PBEsol on r2SCAN geometries run on TiAlN2 in I41/amd, Sb on Ti's site, an ordered alloy (remark: not checked against measurements) finished: heat of solution of antimony (references: bulk Sb and bulk Ti) = 7.94 eV
PBEsol ΔSCF on HSE06 geometries run on pseudomorphic Al0.25Ga0.75N on GaN(0001), N atom (bonded to 4 Ga at 1.91 to 1.97 Å; 2.4 Å from the defect's centre; 4.3 Å into the GaN from the interface at the Ga face (0001) of GaN) at interstitial H (charge -1; 2.9 Å into the GaN from the interface at the Ga face (0001) of GaN) in a stack (remark: atoms' shifts narrowly missed their lab check; one small model of the interface; the alloy is an ordered stand-in) finished: defect-induced shift in the N 1s binding energy of the same atom = -0.74 eV, initial-state N 1s binding energy shift relative to the same atom in the defect-free structure = -0.72 eV, final-state (screening) contribution to the N 1s binding energy shift relative to the same atom in the defect-free structure = -0.02 eV